First-principles data

Sc2In3AlN6 (scandium indium aluminum nitride), (010) thin film, slab thickness of about 10 Å, indexed in the ordered cell, N atoms nearest the surface replaced with As / DFT (PBEsol) / work function 4.87 eV
HfMoCN (space group P3m1) / DFT (PBE) / energy of formation -0.62 eV per atom
BiSb3Se2Te4, Ge substituting for Sb (site 2 of 3) in a sheet, 1 in 6 / SCAN / work function 5.21 eV
Hf4ZrNbN6 (hafnium zirconium niobium nitride) (space group P3m1, trigonal), neutral Nb on the Hf site (site 3 of 4), 36-atom supercell / DFT (PBE) / density of states within about 0.4 eV of the Fermi level 0.328 states/eV per atom
ordered CdS0.6Se0.4 (space group R3m, rhombohedral), In incorporated on the Cd sublattice (site 1 of 5), In doping level: 6.67% / TPSS (remark: doubtful: the moment doesn't fit the electron count, so bands are partly filled on this k-mesh) / calculated widest gap near the Fermi level 0.666 eV / calculated gap between filled and empty levels 0.000 eV
wurtzite indium arsenide (space group P63mc, hexagonal), (10-10) slab, slab thickness = 3.7 Å / DFT (PBEsol) / surface energy 0.43 J/m² [lab value: InAs (F-43m): surface energy 0.43 J/m² (single crystal, (110) face, indentation)]
AgAl5S8 (silver aluminum sulfide) (space group F-43m, cubic), neutral Ag on the S site (next to 1 Ag and 3 Al), 28-atom supercell / DFT (PBE) / mean outward shift of the defect site's first shell of neighbours 0.222 Å / largest shift of a host atom 0.721 Å
HfOS (space group P213) / DFT (PBEsol) / calculated smallest direct gap 3.454 eV